First-principles data

orthorhombic BeFeN2 (Pna21) by r2SCAN meta-GGA → largest atomic moment 2.32 μB, magnetisation 0.00 T, size of the spin polarisation at Fermi level 0.0 %, lead of parallel spins over the best other order -360 meV per magnetic atom
trigonal FeNi2Sn2 (P3m1) by r2SCAN meta-GGA → largest atomic moment 2.97 μB, magnetisation 0.00 T, size of the spin polarisation at Fermi level 0.0 %, lead of parallel spins over the best other order -47 meV per magnetic atom
tetragonal Mn2Co2C (P4/mmm) by r2SCAN meta-GGA → largest atomic moment 3.96 μB, magnetisation 0.89 T, size of the spin polarisation at Fermi level 6 %, lead of parallel spins over the best other order -28 meV per magnetic atom
AgCoF3 (R-3) by r2SCAN+U (remark: the magnetic order is undecided) → largest atomic moment 2.63 μB, magnetisation 0.50 T, lead of parallel spins over the best other order -0.2 meV per magnetic atom
Hf2NiBe3 (R-3m) by r2SCAN meta-GGA → largest atomic moment 0.18 μB, magnetisation 0.10 T, size of the spin polarisation at Fermi level 29 %, lead of parallel spins over the best other order 3.1 meV per magnetic atom
tetragonal Ac2FeAlO6 (P4/mmm) by r2SCAN+U → largest atomic moment 3.88 μB, magnetisation 0.00 T, lead of parallel spins over the best other order -273 meV per magnetic atom
rhombohedral barium chromate(V) (R-3m) by r2SCAN meta-GGA (remark: the magnetic order is undecided) → largest atomic moment 0.74 μB, magnetisation 0.11 T, size of the spin polarisation at Fermi level 100 %, lead of parallel spins over the best other order 0.0 meV per magnetic atom
tetragonal AlV2O4 (I41/amd) by r2SCAN+U → largest atomic moment 1.83 μB, size of the spin polarisation at Fermi level 0.0 %